crystal	space group	system	theory	remark	conduction band minimum below the vacuum level [eV]
tetragonal SnSiO4	No. 113	(100)-oriented surface, film thickness 8.9 Å	DFT (PBEsol)	-	5.48
trigonal Sn4TeS3Se4	No. 156	free-standing 2D crystal, 1-layer	r2SCAN+D3(BJ)	-	5.24
tetragonal barium orthostannate	No. 139	(001)-oriented surface, film thickness 13.4 Å	DFT (PBE)	-	1.40
WSeS	-	sheet	DFT (LDA)	doubtful	3.70